Computed values

We ran DFT (LDA) on CaCo2Si2 (I4/mmm) (+2.4% biaxial strain in the (001) plane, other dimensions held) and found that its DOS near EF (about ±0.2 eV) is 0.577 states/eV per atom, its energy relative to the unstrained structure is 16.57 meV/atom and its mean in-plane stress (negative in compression) is 7.091 GPa.